Simulation summary

BaZn2P2 (space group P-3m1)
functional: LDA
remark: doubtful: the gap is so narrow that the bands may be inverted
m_e*: 0.29 m_0